DFT results

According to r2SCAN, NiSi2P3 in Imm2, No. 44 has an averaged Ni self-IFC of 168 N/m, an averaged Si self-IFC of 233 N/m and an averaged P self-IFC of 225 N/m.

According to r²SCAN+U, BaNiO2 in Cmcm has an averaged Ba self-IFC of 90 N/m, an averaged Ni self-IFC of 363 N/m and an averaged O self-IFC of 178 N/m.

According to r2SCAN, RhZnF6 in R-3, No. 148 has an averaged Zn self-IFC of 150 N/m, an averaged Rh self-IFC of 730 N/m and an averaged F self-IFC of 131 N/m.

At the r²SCAN+rVV10 level, kermesite (Sb2OS2) in P-1, No. 2 shows an averaged Sb self-IFC of 176 N/m, an averaged O self-IFC of 193 N/m and an averaged S self-IFC of 106 N/m.

According to r2SCAN, Zn2CuF8 in C2/m, No. 12 has an averaged Cu self-IFC of 423 N/m, an averaged Zn self-IFC of 202 N/m and an averaged F self-IFC of 112 N/m.

At the r²SCAN+U level, Na4FePtO6 in C2 shows an averaged Na self-IFC of 81 N/m, an averaged Fe self-IFC of 182 N/m, an averaged Pt self-IFC of 613 N/m and an averaged O self-IFC of 163 N/m.

According to r²SCAN+U, MnCa4F10 in R-3m, No. 166 has an averaged Ca self-IFC of 145 N/m, an averaged Mn self-IFC of 108 N/m and an averaged F self-IFC of 91 N/m.

According to r2SCAN, TiCoRuAl in F-43m has an averaged Ti self-IFC of 214 N/m, an averaged Co self-IFC of 174 N/m, an averaged Ru self-IFC of 269 N/m and an averaged Al self-IFC of 175 N/m.

According to r2SCAN, CaIrB2O6 in R-3, No. 148 has an averaged Ca self-IFC of 125 N/m, an averaged Ir self-IFC of 671 N/m, an averaged B self-IFC of 572 N/m and an averaged O self-IFC of 333 N/m.

At the r2SCAN level, FeRuTe4 in P2/m shows an averaged Fe self-IFC of 188 N/m, an averaged Ru self-IFC of 241 N/m and an averaged Te self-IFC of 176 N/m.

At the r²SCAN+rVV10 level, CaAl6(SO4)4(OH)12 in R-3m shows an averaged Ca self-IFC of 68 N/m, an averaged Al self-IFC of 347 N/m, an averaged H self-IFC of 273 N/m, an averaged S self-IFC of 1284 N/m and an averaged O self-IFC of 420 N/m.

According to r2SCAN, Al2GeO5 in Cmcm has an averaged Al self-IFC of 333 N/m, an averaged Ge self-IFC of 477 N/m and an averaged O self-IFC of 302 N/m.

According to r2SCAN, TiSr2BaO5 in Immm, No. 71 has an averaged Ba self-IFC of 80 N/m, an averaged Sr self-IFC of 148 N/m, an averaged Ti self-IFC of 307 N/m and an averaged O self-IFC of 141 N/m.

At the r2SCAN level, high-pressure UO3 shows an averaged U self-IFC of 593 N/m and an averaged O self-IFC of 183 N/m.

According to r²SCAN+rVV10, C6H7NS in Pc, No. 7 has an averaged C self-IFC of 759 N/m, an averaged H self-IFC of 219 N/m, an averaged N self-IFC of 857 N/m and an averaged S self-IFC of 186 N/m.

According to r²SCAN+U, TiMn2CoO6 in R3, No. 146 has an averaged Co self-IFC of 153 N/m, an averaged Mn self-IFC of 286 N/m, an averaged Ti self-IFC of 326 N/m and an averaged O self-IFC of 193 N/m.

According to r2SCAN, IrInSe3 in C2/m, No. 12 has an averaged In self-IFC of 121 N/m, an averaged Ir self-IFC of 273 N/m and an averaged Se self-IFC of 153 N/m.

According to r2SCAN, ordered Ge0.75Si0.25 in P-4m2, No. 115 has an averaged Ge self-IFC of 193 N/m and an averaged Si self-IFC of 200 N/m.

According to r2SCAN, ScRbHBP2O9 in P-1, No. 2 has an averaged Rb self-IFC of 44 N/m, an averaged Sc self-IFC of 272 N/m, an averaged H self-IFC of 284 N/m, an averaged B self-IFC of 507 N/m, an averaged P self-IFC of 1036 N/m and an averaged O self-IFC of 392 N/m.

At the r2SCAN level, Al2SrTeO6 in C2/c, No. 15 shows an averaged Sr self-IFC of 140 N/m, an averaged Al self-IFC of 423 N/m, an averaged Te self-IFC of 453 N/m and an averaged O self-IFC of 245 N/m.

According to r2SCAN, RhLaAs in I41md, No. 109 has an averaged La self-IFC of 74 N/m, an averaged Rh self-IFC of 105 N/m and an averaged As self-IFC of 140 N/m.

According to r2SCAN, Cu3Si in Pm-3m, No. 221 has an averaged Cu self-IFC of 110 N/m and an averaged Si self-IFC of 110 N/m.

At the r2SCAN level, Rb2O2H2SeCl4 in Cmc21 shows an averaged Rb self-IFC of 26 N/m, an averaged O self-IFC of 423 N/m, an averaged H self-IFC of 290 N/m, an averaged Se self-IFC of 367 N/m and an averaged Cl self-IFC of 45 N/m.

At the r²SCAN+U level, Y2MgMnO6 in P21/c shows an averaged Y self-IFC of 222 N/m, an averaged Mg self-IFC of 199 N/m, an averaged Mn self-IFC of 485 N/m and an averaged O self-IFC of 204 N/m.

At the r²SCAN+rVV10 level, AlGaMnSe4 in I-4, No. 82 shows an averaged Mn self-IFC of 105 N/m, an averaged Ga self-IFC of 157 N/m, an averaged Al self-IFC of 172 N/m and an averaged Se self-IFC of 132 N/m.

At the r2SCAN level, VCuF6 in P-1, No. 2 shows an averaged Cu self-IFC of 216 N/m, an averaged V self-IFC of 513 N/m and an averaged F self-IFC of 141 N/m.

According to r2SCAN, PdRb2F6 in P63mc, No. 186 has an averaged Rb self-IFC of 35 N/m, an averaged Pd self-IFC of 806 N/m and an averaged F self-IFC of 136 N/m.

At the r²SCAN+U level, Ti2Fr2O5 in C2/m, No. 12 shows an averaged Fr self-IFC of 49 N/m, an averaged Ti self-IFC of 473 N/m and an averaged O self-IFC of 198 N/m.

According to r2SCAN, Lu3GdS6 in P21/m, No. 11 has an averaged Gd self-IFC of 112 N/m, an averaged Lu self-IFC of 141 N/m and an averaged S self-IFC of 117 N/m.

According to r²SCAN+U+rVV10, TiCsBr3 in C2/m, No. 12 has an averaged Cs self-IFC of 19 N/m, an averaged Ti self-IFC of 115 N/m and an averaged Br self-IFC of 57 N/m.

According to r2SCAN, Ba2NO6H3 in P-62m, No. 189 has an averaged Ba self-IFC of 106 N/m, an averaged N self-IFC of 921 N/m, an averaged H self-IFC of 279 N/m and an averaged O self-IFC of 342 N/m.

At the r²SCAN+rVV10 level, BeAg2SiTe4 in I-4, No. 82 shows an averaged Ag self-IFC of 54 N/m, an averaged Be self-IFC of 95 N/m, an averaged Si self-IFC of 177 N/m and an averaged Te self-IFC of 126 N/m.